Computed values

At the r2SCAN+rVV10+SOC level, LiGeBiSe3 (space group Pm, monoclinic) (remark: doubtful: it includes the strain energy of another functional's geometry) shows an energy per atom referenced to the P3m1-ordered phase with 33% unlike pairs of 7.294 meV per atom.

According to r²SCAN, InAlBAs3 (space group Pm, monoclinic) (Pm ordering, 67% unlike pairs) has an energy per atom referenced to the P3m1-ordered phase with 33% unlike pairs of -24.10 meV per atom.

According to GGA-PBEsol, Ga3PAsSb (space group P3m1, trigonal) (P3m1 ordering, 25% unlike pairs) has an energy per atom referenced to the P3m1-ordered phase with 33% unlike pairs of -0.349 meV per atom.

At the DFT-LDA level, FeCoRuGe (space group R3m, rhombohedral) (remark: doubtful: it includes the strain energy of another functional's geometry) shows an energy per atom referenced to the P3m1-ordered phase with 33% unlike pairs of -1.333 meV per atom.

According to PET-OMAD-S (machine-learned potential), Pt3SeS3Te2 (space group P3m1, trigonal) (P3m1 ordering, 17% unlike pairs) (remark: doubtful: it includes the strain energy of another functional's geometry) has an energy per atom referenced to the P3m1-ordered phase with 33% unlike pairs of 5.603 meV per atom.